Computed values

Crystal, Case, Method, Remark, Result
dissociation of adsorbed SiBrI3 into adsorbed SiI3 and Br on Mo/Si-terminated tetragonal MoSi2(110), -, RPBE//rev-vdW-DF2, not checked against measurements, ΔEr (each adsorbed species calculated separately) -0.70 eV
glassy Ga2O3, "reaction Ga-O + NH3 → Ga-NH2 + H-O of one molecule with one Ga-O bond, at one 1.79 Å bond picked for a low transition state and for a low product, with the attacked Ga bonded to 4 O, and the leaving O to 2 Ga at an angle of 103° to the bond", r2SCAN on r2SCAN+rVV10 geometries, the same calculation in r2SCAN+rVV10 missed its lab check on reaction energies; a learned potential made the glass; other bonds change too; the search is unsure in glasses with a metal; the attacked bond doesn't fully break; includes a lasting rearrangement of the glass, reaction energy relative to the gas-phase molecule and the pristine glass (negative = exothermic) -0.83 eV
the reaction SiH4* → SiH3* + H* on Co/Si-terminated CoSi(100) precovered with 3.4 CH2CHCH2 per nm², 1.17 nm² cell, rev-vdW-DF2, "not checked against measurements; the layer rearranges into a higher form than its reference, and a lower one may exist; it may split as it lands", ΔEr (each adsorbed species calculated separately) -0.25 eV
cyclo[C(CH3)(SiI)CHCHCHCH](ads) → MeCp(ads) + SiI(ads) on HfSi(210) with Si termination (b < c < a setting), -, r2SCAN+rVV10//rev-vdW-DF2, not checked against measurements, ΔEr (each adsorbed species calculated separately) -0.33 eV
"transfer of one hydrogen atom from H2O* to the surface, leaving OH*, on Ir(211) initially covered with 1.6 Cp rings/nm²", 1.82 nm² cell, r2SCAN+rVV10//rev-vdW-DF2, not checked against measurements, ΔEr (each adsorbed species calculated separately) -0.81 eV
HI* + F* → HF* + I* on Ru(0001) (11.8 F/nm² precoverage), 1.02 nm² cell, r2SCAN+rVV10//rev-vdW-DF2, not checked against measurements; an adsorbed state may be short-lived, ΔEr (each adsorbed species calculated separately) -2.04 eV
pristine GaAs(110), "etch step (*AsH)(*F)GaF2 → the surface without it + GaF3(g) (GaF3 leaving; once the site has reacted with 3 HF), 1.35 nm² cell", HSE06-D3(BJ)//r2SCAN+rVV10, not checked against measurements, energy of reaction to form the isolated products 1.92 eV; desorption energy of the gas-phase product 1.88 eV
the reaction Zr(N(CH3)2)3(Cp)* → Zr(CH3NCH2)(N(CH3)2)2(Cp)* + H* on Al-terminated D023-ZrAl3(110), -, r2SCAN+rVV10//rev-vdW-DF2, this method puts whole depositions too far uphill, ΔEr (each adsorbed species calculated separately) -0.64 eV
reaction ZrBr* + H* → Zr* + HBr* on Si-terminated ZrSi2(021) (axes c < a < b), -, r2SCAN+rVV10//rev-vdW-DF2, this method puts whole depositions too far uphill, ΔEr (each adsorbed species calculated separately) 2.84 eV
dissociation of SiCl4* into SiCl3* and Cl* on the Si-terminated NiSi2(111) surface precovered with 13.0 Si atoms/nm², 1.15 nm² cell, RPBE//rev-vdW-DF2, not checked against measurements; the surface itself rearranges, ΔEr (each adsorbed species calculated separately) -0.99 eV
reaction AlH(N(CH3)2)2* → AlH(N(CH3)2)* + N(CH3)2* on Al/Ru-terminated RuAl(110), -, optB88-vdW//rev-vdW-DF2, this method puts whole depositions too far uphill, ΔEr (each adsorbed species calculated separately) 0.38 eV
reaction Al(iPr-amd)Cl2* → Al(iPr-amd)Cl* + Cl* on Al-terminated NiAl(100), "iPr-amd: N,N'-diisopropylacetamidinate", RPBE//rev-vdW-DF2, this method puts whole depositions too far uphill, ΔEr (each adsorbed species calculated separately) -0.55 eV
hydrogenated amorphous silicon-carbon alloy (a-SiC:H) with 42 at.% H (model composition Si40C44H60), "reaction Si-C + CH3OH → Si-OCH3 + H-C of one molecule with one Si-C bond, mean over 3 typical bonds", PBE0-D3(BJ) on r2SCAN+rVV10 geometries, the same calculation in r2SCAN+rVV10 missed its lab check on reaction energies; the glass is a bond-switching model, reaction energy relative to the gas-phase molecule and the pristine glass (negative = exothermic) 1.03 eV
the reaction H2* → 2 H* on Si-terminated IrSi(011) (axes b < a < c) precovered with 15.3 Si per nm², 1.57 nm² cell, optB88-vdW//rev-vdW-DF2, "not checked against measurements; a stray imaginary mode, so a lower structure may lie near; the surface itself rearranges; the layer is metastable", ΔEr (each adsorbed species calculated separately) -1.76 eV
the reaction CH3CNC(CH)CH2* → CH2C(CH)N* + CH3C* on Al/Cu-terminated θ-CuAl2(101), -, r2SCAN+rVV10//rev-vdW-DF2, not checked against measurements, ΔEr (each adsorbed species calculated separately) -0.64 eV
the reaction N2H4* → NH2NH* + H* on Mo(110) precovered with 2.3 (EtCp) per nm², 1.75 nm² cell, RPBE//rev-vdW-DF2, not checked against measurements, ΔEr (each adsorbed species calculated separately) -0.59 eV
glassy GeSe, "reaction Ge-Se + H2 → Ge-H + H-Se of one molecule with one Ge-Se bond, at one 2.4 Å bond picked for a low product, with the attacked Ge bonded to 4 Se, and the leaving Se to 2 Ge at an angle of 94° to the bond", rev-vdW-DF2 on r2SCAN+rVV10 geometries, the same calculation in r2SCAN+rVV10 missed its lab check on reaction energies; a learned potential made the glass, reaction energy relative to the gas-phase molecule and the pristine glass (negative = exothermic) 0.22 eV
reaction HfCpN* → Hf(Cp)* + N* on Hf/N-terminated HfN(100), -, r2SCAN+rVV10//rev-vdW-DF2, this method puts whole depositions too far uphill, ΔEr (each adsorbed species calculated separately) 2.40 eV
"loss of one H atom from adsorbed NH2NH to the Rh(100) surface, leaving NHNH* and H*", -, RPBE//rev-vdW-DF2, not checked against measurements, ΔEr (each adsorbed species calculated separately) -0.63 eV
reaction cyclo[CH(SiH2)CHCHCHCH]* → (Cp)* + SiH2* on Si-terminated Mo5Si3(110), -, optB88-vdW//rev-vdW-DF2, not checked against measurements, ΔEr (each adsorbed species calculated separately) 0.51 eV
glassy Ta3N5, "reaction Ta-N + HBr → Ta-Br + H-N of one molecule with one Ta-N bond, lowest found in a search over such bonds", PBE0-D3(BJ) on r2SCAN+rVV10 geometries, the same calculation in r2SCAN+rVV10 missed its lab check on reaction energies; a learned potential made the glass; the search is unsure in glasses with a metal; the attacked bond doesn't fully break, reaction energy relative to the gas-phase molecule and the pristine glass (negative = exothermic) -0.95 eV
SiH4(a) → SiH3(a) + H(a) on Si-terminated NbSi2(10-12) predosed to a coverage of 16.9 Nb atoms/nm², 1.53 nm² cell, rev-vdW-DF2, not checked against measurements; the surface itself rearranges; the layer rearranges into a lower form than its reference; an adsorbed state may be short-lived; it may split as it lands; the layer is metastable, ΔEr (each adsorbed species calculated separately) -0.75 eV
SiHCl3(ads) → SiHCl2(ads) + Cl(ads) over Cl-precovered (6.9 per nm²) Ni/Si-terminated NiSi(111), 1.16 nm² cell, r2SCAN+rVV10//rev-vdW-DF2, "not checked against measurements; the layer rearranges into a higher form than its reference, and a lower one may exist", ΔEr (each adsorbed species calculated separately) 0.16 eV
"hydroxyl-covered α-phase Al2O3(1-102), terminal OH 4.1 nm⁻², bridging OH 4.1 nm⁻²", "etch step HBr(g) → Br (on 1 Al) + H (on 1 O) (HBr splitting its H-Br bond, starting over Al and O), 1.22 nm² cell", HSE06-D3(BJ)//r2SCAN+rVV10, not checked against measurements, energy of the product state with respect to the non-interacting reactants -1.84 eV